First-principles data

compound; space group; case; method; surface energy γ [J/m²]
Ti2TcAl; Pmma; (001) surface; r2SCAN; 1.88